Computed values

crystal, symmetry, functional, remark, result
trigonal Be2SbI, "P3m1, no. 156", DFT (LDA), doubtful, frequency of the lowest Γ-point optical mode (negative values denote imaginary frequencies) 40.86 cm-1
TmZrSb, I4/mmm, PET-OMat-S (machine-learned potential), -, V/N 24.8 Å³ per atom